Tl2Y5Te2 in Cmce, rich: Y / r2SCAN / surface energy γ of the lowest-energy face in its most stable termination at the yttrium-rich limit 0.48 J m-2